Computed values

| Compound | Functional | Distance to the nearest Ir atom (at the step's foot) [Å] | Bader charge (at the step's foot) [e] | Magnitude of its Hirshfeld spin moment (at the step's foot) [μB] |
|---|---|---|---|---|
| a single Ag adatom at a close-packed step of Ir(100) | r2SCAN+rVV10 | 2.78 | 0.23 | 0.00 |